First-principles data

Co₂Mn₁₃ (C2/m), at a pressure of 5 GPa by PBEsol (remark: doubtful) => distance from Co to its farthest first-shell neighbor 2.438 Å, volume change -2.279 %
Co4Ni (Immm), +1.6% biaxial strain in the (100) plane by r2SCAN => distance from Co to its farthest first-shell neighbor 2.544 Å
Ni₂PtCoSi₄ (Pm), +2% [100] uniaxial strain by r2SCAN => distance from Co to its farthest first-shell neighbor 2.758 Å, mean lateral strain ε_lat -0.770 %
CoFeB₂ (Amm2), (100) in-plane biaxial strain of +2% by PBEsol => distance from Co to its farthest first-shell neighbor 2.147 Å, out-of-plane strain normal to (100) -2.108 %
CoZrSi (Pnma), (100) in-plane biaxial strain of -3% by r2SCAN => distance from Co to its farthest first-shell neighbor 2.429 Å, out-of-plane strain normal to (100) 2.274 %
TiCoSi (Pnma) by r2SCAN => distance from Co to its farthest first-shell neighbor 2.331 Å
IrCo5Ag2 (Amm2), -0.5% uniaxial strain along [001] by PBEsol => distance from Co to its farthest first-shell neighbor 2.732 Å, mean lateral strain ε_lat 0.197 %
Co5Ni (Cmmm), +0.8% uniaxial strain along [100] by r2SCAN => distance from Co to its farthest first-shell neighbor 2.492 Å, mean lateral strain ε_lat -0.323 %
CoTaTe₂ (P2₁/c), at a pressure of 1.5 GPa by r2SCAN+D3(BJ) => distance from Co to its farthest first-shell neighbor 2.890 Å, volume change -3.460 %
CoMn₂Si₃ (Cmmm), +1.5% [100] uniaxial strain by r2SCAN => distance from Co to its farthest first-shell neighbor 2.504 Å, mean lateral strain ε_lat -0.357 %
CoNiAl2 (Pmma), +2% biaxial strain in the (010) plane by r2SCAN => distance from Co to its farthest first-shell neighbor 2.481 Å, out-of-plane strain normal to (010) -1.707 %
Mn2Co3NiAu2N (Fmm2), -0.75% biaxial strain in the (001) plane by r2SCAN => distance from Co to its farthest first-shell neighbor 2.014 Å, out-of-plane strain normal to (001) 0.729 %